First-principles data

Calculations on CaFeIn3O4 (Cm, #8) with DFT-r2SCAN yield an E_f of -1.7 eV atom⁻¹.

Calculations on Sc2InN2 (P-3m1, #164) with DFT-r2SCAN yield an E_f of -1.3 eV atom⁻¹.